DFT results

[DFT-r2SCAN] langasite-type strontium tantalum gallium silicate(02-21) slab: surface energy = 1.2 J/m²
[DFT-r2SCAN] YWN2 [No. 62]: free path beyond which half of the heat is carried at 300 K by the Boltzmann equation in r2SCAN = 53.8 nm, share of the heat-carrying phonons' scattering that is by four-phonon collisions at 300 K by the Boltzmann equation in r2SCAN = 2.8 %